Computed values

Ru(0001)-p(2×2)-O (θ = 1/4, hcp sites), reacted AlHMe2 (split into CH4Al (on O and Ru) and CH3 (on Ru)), coverage 0.99 per nm² / r2SCAN on r2SCAN+rVV10 geometries (remark: other products may be lower) / post-adsorption work function φ: 4.56 eV